Simulation summary

Within HISS, the Fe_i defect in beta-N4Si3 (spin magnetic moments of 2 and 1 μB in charge states -2 and -3, respectively) (remark: the same atoms are lower as another defect; may be a broken-symmetry spin state; the carrier changes its orbital on the way; such barriers missed their lab check, and real ones can be far lower) is found to have a classical capture barrier from the configuration-coordinate curves (electron capture at charge -2) of 0.13 eV and a Marcus capture barrier (electron capture at charge -2) of 0.11 eV.
H at O's lattice site in an m-HfO2(010) stack between TiN(001) electrodes, excess O 3.7 nm⁻² (2.0 Å from the terminating plane of the electrode at interface 1, local bonding 2 Hf + 1 Ti, density per area 9.4×10¹³ cm⁻²) was studied in PBEsol (remark: one site in one model; not checked against measurements), where its formation energy at the electrode's Fermi level (against H2 molecules and O2 molecules) equals 4.20 eV.
anatase TiO2 with 1 Mg for Ti and 2 interstitial H in 16 formula units (lowest arrangement found, stress-free, space group P1, the ideal anatase cell's axes a ≤ b, single domain at 0 K and fixed strain) was studied in PBEsol (remark: the same calculation in r2SCAN+rVV10 missed its lab check), where its permittivity between fields of ±1 MV/cm (along b) equals 62.2, its polarization induced by 1 MV/cm (along b, in the stiffer sense) equals 5.35 μC/cm², its energy density stored at 1 MV/cm (along b, in the stiffer sense) equals 2.61 J/cm³, its polarization induced by 1 MV/cm (along b, in the softer sense) equals 5.49 μC/cm² and its energy density stored at 1 MV/cm (along b, in the softer sense) equals 2.69 J/cm³.
the reaction SiI2N(CH3)2* → SiIN(CH3)2* + I* on Si-terminated C49-TiSi2(021) (axes a < c < b) was studied in rev-vdW-DF2 (remark: not checked against measurements), where its reaction energy (each species adsorbed separately) equals -0.68 eV.
The CTB on (111) in Si (Fd-3m, No. 227) (in-plane biaxial strain of +2% (positive = tensile), periodic array with 34 Å spacing) was studied in HSE06 on r²SCAN geometries (remark: not checked against measurements; a shift away from the gap comes only from the repetition), where its computed band gap narrowing equals -0.012 eV, its valence band edge relative to the perfect crystal's equals -0.004 eV and its conduction band edge relative to the perfect crystal's equals 0.007 eV.
A free-standing (110) slab, 3.04 nm thick, of AlNi (Pm-3m, No. 221) (15 atomic layers thick, top surface covered by an ordered hydrogen overlayer at 8.6 atoms nm⁻², T = 300 K, current ∥ [001]) was studied in PBEsol on rescaled r²SCAN geometries (remark: not checked against measurements), where its ballistic conductance per width equals 32.8 G₀/nm, its ballistic conductance per cross-sectional area equals 0.837 ×10¹⁵ S/m², its ratio to the bulk's ballistic conductance per area equals 0.842, its ratio to the bulk's conductivity (at the same constant relaxation time) equals 0.703 and its ratio to the clean film's ballistic conductance (along the same crystal direction) equals 0.875.
Within r²SCAN on HSE06 geometries, the (N_O + N_O) complex in corundum (Al2O3) (charge +2, spin 1, about C1 symmetry, nucleus: Al with 5 O at 1.84 to 1.97 Å and 1 N at 2.05 Å, 2.05 Å from the atom with the most spin) (remark: the isotropic part lacks core polarization) is found to have an isotropic ²⁷Al hyperfine coupling a of 21.3 MHz and an axial ²⁷Al hyperfine coupling b (A∥ = a + 2b) of 3.64 MHz.
An O atom (bonded to 2 In and 1 Ga; 2.49 Å from the defect) at an O vacancy holding two H (charge +2; as one H on metal and a hydroxyl; the missing O was bonded to 3 In and 1 Zn; nearest metals In at 2.1 Å, In at 2.1 Å, In at 2.6 Å, Zn at 2.7 Å and Ga at 3.2 Å) in amorphous InGaZnO4 generated with a cooling rate of 3 K/ps was studied in r²SCAN (remark: such values missed their lab check; a learned potential made the glass), where its quadrupole coupling C_Q of ¹⁷O equals 5.64 MHz and its field-gradient asymmetry η equals 0.26.
a free-standing (111) film of 5 cation layers cut from monoclinic (P21/c) HfO2 (with 1 HCl taken up on each face per 49 Å² cell) was studied in one-shot HSE06 on r²SCAN+rVV10 orbitals and geometries (remark: this method missed its lab check; sensitive to the arrangement of H; the k-mesh can miss a band edge), where its ionisation energy (from the bulk band edge, mean of both faces) equals 8.86 eV.
The reaction O-H* + MoO2Br2 → O-MoO2Br* + HBr at a full inhibitor layer of bis(dimethylamino)dimethylsilane (bound by SiMe2(NMe2)2 + H* → SiC4H12N* + C2H7N; 2.1 per nm²), less one molecule per cell, on amorphous SiO2 film surface with an areal OH density of 4.1/nm² (cell footprint 1.45 nm²) was studied in HSE06-D3(BJ)//r²SCAN+rVV10 (remark: not checked against measurements; a higher saddle may lie on the way; an unconfirmed saddle; one patch of a glass that a learned potential made; the reference layer relaxed to a lower form; the slab has a lower form), where its transition-state energy (relative to the separated reactants) equals -0.07 eV, its activation barrier (from the adsorbed state) equals 0.71 eV and its shift of the transition-state energy by the inhibitor (inhibited less uninhibited surface, each at its best site) equals -0.02 eV.
Within RPBE, a Si dangling bond backed by two C and one N near the nitrided SiO2/4H-SiC(11-20) interface (0.6 Å into the 4H-SiC from interface 1, total charge 0, reaction: Si-H → bare Si + H on a nearby anion) (remark: one path at one site in one model; the same calculation in HSE06 missed its lab check) is found to have a forward barrier of 2.65 eV.
solid Ba(C2H12B2N)2(dme) (C2H12B2N has SMILES [BH3-][N+]([BH3-])(C)C) (molecules joined by long bonds, space group P21/c, 4 formula units per primitive cell) was studied in rev-vdW-DF2, where its density equals 1.383 g/cm³ and its lattice constant along the unique axis equals 17.208 Å.